Calculated properties

compound & space group & case & method & remark & result & experimental value \\
\hline
extra Rh atom in ordinary-density amorphous SiO$_2$ built by bond switching & - & average of the lowest-energy sites of the cells & HSE06 on r²SCAN geometries & not checked against measurements; the glass is a bond-switching model; inside a band & ε(2+/3+) − E$_v$ -0.98 eV & - \\
Si on Ge's site in free-standing monolayer GeSe (puckered) & - & - & HSE06 hybrid DFT & one charge is never the lowest in HSE06 (negative U); an unsure charge correction; a charge is only barely stable; such values missed their lab check & ε(2-/-) − E$_v$ 1.60 eV; E$_c$ − ε(2-/-) 0.31 eV; (-1/-2) transition level referenced to vacuum -3.52 eV & - \\
CdI2-type hafnium disulfide & - & hafnium-site barium (Ba$_\text{Hf}$) & r²SCAN+rVV10 with HSE06 band edges & not converged with the cell's size; a charge may not be stable; a lower state may be missing & ε(2-/-) − E$_v$ 1.60 eV; E$_c$ − ε(2-/-) 0.26 eV & - \\
sapphire (alumina) & - & aluminum-site nickel (Ni$_\text{Al}$), total magnetization (μB): 0 for q = +1, 1 for q = 0 & DD-r²SCAN & - & ε(0/+) − E$_v$ 1.90 eV; E$_c$ − ε(0/+) 8.25 eV & - \\
cubic gallium phosphide & - & gallium-site manganese (Mn$_\text{Ga}$), total magnetization (μB): 4 for q = 0, 5 for q = -1 & DD-r²SCAN & - & ε(-/0) − E$_v$ 0.36 eV; E$_c$ − ε(-/0) 2.00 eV & GaP (F-43m): defect level above the valence band = 400 meV, or 0.4 eV (for Mn, acceptor, Ga site), defect level above the valence band = 400 meV (for Mn, acceptor, Mn3+ (d4)) \\
antimonselite (antimony selenide) & - & interstitial nickel atom (Ni$_\text{i}$) & G0W0@r²SCAN + r²SCAN+rVV10 relaxation energies & a lower state may be missing; less sure for a partly filled d or f shell; not converged with the cell's size; not checked against measurements & ε(0/+) − E$_v$ 0.72 eV & - \\
Al$_7$BN$_8$ & Cm, #8 & aluminum-site cobalt (Co$_\text{Al}$), ordered compound, not a random alloy, Wyckoff site 4b, 4 × N at d$_{avg}$ = 1.90 Å & r²SCAN with HSE06 band edges & less sure for a partly filled d or f shell; the host's gap may be too narrow; this method missed its lab check & ε(0/2+) − E$_v$ 1.14 eV; E$_c$ − ε(0/2+) 3.95 eV; ε(-/0) − E$_v$ 2.35 eV; E$_c$ − ε(-/0) 2.74 eV; ε(2-/-) − E$_v$ 4.54 eV; E$_c$ − ε(2-/-) 0.55 eV & - \\
zinc-blende ZnSe & F$\bar{4}$3m, #216 & indium–vacancy complex (In$_\text{Zn}$–V$_\text{Se}$), most stable geometry for each charge state & r2SCAN meta-GGA & the pair may not be bound; one charge would lose its carrier to a band; not checked against measurements & ε(+/3+) − E$_v$ -0.07 eV; pressure derivative of the (+3/+1) level position above the valence-band maximum -110 meV/GPa; d(E$_C$ − E$_T$)/dp, +3/+1 level 175 meV/GPa & - \\